Calculated properties

| compound | system | functional | remark | result |
|---|---|---|---|---|
| the reaction cyclo[CH(Si)CHCHCHCH]* → (Cp)* + Si* on Si-terminated ZrSi2(021) (axes c < a < b) | - | optB88-vdW//rev-vdW-DF2 | not checked against measurements | ΔEr (each adsorbed species calculated separately) -0.22 eV |
| pair of neutral I and Tl atoms in vacuum | lowest-lying state found, rV(r)/(Z_1Z_2) in atomic units | scalar-relativistic r2SCAN | not checked against measurements | screening function at an interatomic distance of 0.4 Å 0.0590; screening function at an interatomic distance of 0.45 Å 0.0466; screening function at an interatomic distance of 0.5 Å 0.0377; screening function at an interatomic distance of 0.6 Å 0.0255; screening function at an interatomic distance of 0.7 Å 0.0173; screening function at an interatomic distance of 0.8 Å 0.0120 |
| Mo/Mo via interface, bcc (110) on both sides, with 12.5 F atoms/nm² at the interface | lower layer first, close-packed rows parallel | GGA-PBEsol | the same calculation in r2SCAN missed its lab check; an idealized interface; a lower structure may exist | lowest work of separation over all cuts 0.90 J/m^2 |
| adsorbate-free Cu(111) surface | ordered monolayer of the carboxylic acid C11H5F17O2 (R-COOH → RCOO* + ½ H2, R = 1H,1H,2H,2H-perfluorodecyl), grafting density 2.6 molecules/nm², 1 per simulation cell | BEEF-vdW on rev-vdW-DF2 geometries | this kind of calculation missed its lab check; such changes were mostly too negative | overlayer-induced change in work function ΔW 0.01 eV |